First-principles data

1. methyl-terminated amorphous SiO₂ with residual OH (2.8 Si-CH₃ and 1.4 OH per nm²), a model of SiOCH, tricarbonyl(1,3-cyclohexadiene)ruthenium adsorbed, 1.45 nm² surface unit cell: transition-state theory on r2SCAN+rVV10 (remark: not checked against measurements; one patch of a glass that a learned potential made; the slab may have a lower form) Arrhenius parameter E_a of molecular desorption at 250 °C 0.57 eV, log10(A_des / s⁻¹) for molecular desorption at 250 °C 18.3, 150 °C rate constant for desorption as the intact molecule, as log10(k/s⁻¹) 11.5, 250 °C rate constant for desorption as the intact molecule, as log10(k/s⁻¹) 12.8
2. melt-quenched amorphous InGaZnO₄ (quench rate 270 K/ps), O atom (bonded to 1 In, 1 Ga and 1 Zn at 1.83 to 2.04 Å), sample 3, generated by quenching, no defect introduced: DFT (r2SCAN) (remark: such values missed their lab check; a learned potential made the glass) ¹⁷O quadrupolar coupling constant C_Q 6.01 MHz, EFG asymmetry parameter η 0.36